crystal, symmetry, case, method, remark, computed band gap E_g [eV], experiment
trigonal ordered MoS0.5SeTe0.5, #156, -2.25% uniaxial deformation along [0001], GW (G0W0 from PBE), -, 0.70, -
tetragonal barium titanium oxide, #99, at 7.5 GPa, DFT-PBEsol, -, 1.87, "BaTiO3 (tetragonal, P4mm) at ambient pressure: band gap 3.2 eV (approximate)"
hexagonal Cr3Mn3Pt2, #187, cell parameters taken from Mo3Mn3Pt2, DFT-PBE, doubtful, 0.00, -
MgZnSSe, P3m1, +3% biaxial strain in the (0001) plane, HSE06@PBE, -, 2.48, -